DFT results

Mn2CoNiP2 in Pmn21, (001) biaxial strain, ε = +1.5% by DFT (PBEsol) → density of states within about 0.4 eV of the Fermi energy 0.589 states/eV per atom, spin polarization near EF -46.03 %, largest atomic spin magnetic moment 2.432 Bohr magnetons, strain energy 4.931 meV/atom, mean in-plane stress σ∥ (positive = tensile) 5.257 GPa
B2 NiZn, -2.4% strain applied along the [001] axis by DFT (PBE) → lowest q = 0 optical phonon frequency ν_opt (minus sign if imaginary) 231.1 cm⁻¹
Pb2ZrSnO6 in Amm2, (100) biaxial strain, ε = -2.25% by DFT (PBEsol) → hole effective mass (harmonic mean over directions) 0.553 m_0, mean in-plane stress σ∥ (positive = tensile) -7.475 GPa
SnTiO4 in P-3m1, lattice parameters set to GeTiO4 values by HSE03 → computed minimum vertical band gap 5.207 eV